cubic GaAs | HSE06+D3 | ω$_{TO}$(Γ) 280 cm-1 [experimental value: zone-centre TO phonon 273 cm⁻¹ (zinc blende, infrared lattice spectra)]